{"compound": "Sc5AlSb2", "space_group": "I4/mcm", "method": "DFT (r2SCAN)", "plasma frequency ωp [eV]": 2.10, "root-mean-square Fermi velocity [×10⁵ m/s]": 2.43, "bulk resistivity × electron mean free path [×10⁻¹⁶ Ω m²]": 29.5, "minimum unscreened plasma frequency [eV]": 1.49, "largest principal plasma frequency [eV]": 2.96, "resistivity scaling figure of merit ρλ for the best axis [×10⁻¹⁶ Ω m²]": 15.7}
{"compound": "C₄H₃O₂N₂I", "space_group": "P2₁, #4", "method": "r²SCAN+rVV10", "n(C 2p) per atom summed over filled states": 2.1, "normalized first moment of the occupied C 2p projected density of states about the VBM [eV]": -5.87, "n(H 1s) per atom summed over filled states": 0.5, "normalized first moment of the occupied H 1s projected density of states about the VBM [eV]": -7.41, "n(O 2p) per atom summed over filled states": 4.7, "normalized first moment of the occupied O 2p projected density of states about the VBM [eV]": -3.43}
{"compound": "Ba1 Ce2 S8 Si2", "space_group": "Cc, #9", "method": "r²SCAN+rVV10", "Js [T]": 0.072}
{"compound": "Bi1 In1 Sn2", "space_group": "I4/mmm, #139", "method": "r²SCAN+rVV10", "In-5s N(EF) per eV per In atom": 0.097, "In-5p N(EF) per eV per In atom": 0.36, "Sn-5s N(EF) per eV per Sn atom": 0.088, "Sn-5p N(EF) per eV per Sn atom": 0.50, "Bi-6s N(EF) per eV per Bi atom": 0.037, "Bi-6p N(EF) per eV per Bi atom": 0.66}
{"compound": "Co1 Ga2 Ru1", "space_group": "P4/mmm, #123", "method": "DFT (r2SCAN)", "electronic density of states at the Fermi level N(EF) [per eV per atom]": 0.29}
{"compound": "CsBaCr3F12", "space_group": "C2/c", "method": "r²SCAN+U", "Bader partial charge averaged over Cs sites [e]": 0.95, "Bader partial charge averaged over Ba sites [e]": 1.77, "Bader partial charge averaged over Cr sites [e]": 2.07, "Bader partial charge averaged over F sites [e]": -0.75}
{"compound": "TlCd2PaO6", "space_group": "R3", "method": "DFT (r2SCAN)", "Bader partial charge averaged over Tl sites [e]": 1.66, "Bader partial charge averaged over Cd sites [e]": 1.31, "Bader partial charge averaged over Pa sites [e]": 2.94, "Bader partial charge averaged over O sites [e]": -1.20}
{"compound": "CaC2", "space_group": "R-3m", "method": "DFT (r2SCAN)", "energy offset between the first and second valence bands [eV]": 1.32}
{"compound": "Ag2 Au2 Ca7", "space_group": "Imm2, #44", "method": "DFT (r2SCAN)", "zz component of the Ag electric-field-gradient tensor in its principal axis system [×10²¹ V/m²]": -3.94, "quadrupole asymmetry parameter for silver": 0.38}
{"compound": "Bi1 Na2 O6 Pa1", "space_group": "R3, #146", "method": "DFT (r2SCAN)", "CBM effective mass [m_e]": 1.20}
{"compound": "Mo1 Nb1 V1", "space_group": "I4mm, #107", "method": "DFT (r2SCAN)", "n(Nb 4d) per atom summed over filled states": 4.3, "occupied Nb 4d band center relative to the Fermi level [eV]": -1.97, "n(V 3d) per atom summed over filled states": 3.9, "occupied V 3d band center relative to the Fermi level [eV]": -1.42, "n(Mo 4d) per atom summed over filled states": 5.3, "occupied Mo 4d band center relative to the Fermi level [eV]": -2.05}
{"compound": "Y3RuAu2", "space_group": "P4/mmm", "method": "DFT (r2SCAN)", "Bader partial charge averaged over Y sites [e]": 1.65, "Bader partial charge averaged over Ru sites [e]": -1.76, "Bader partial charge averaged over Au sites [e]": -1.60}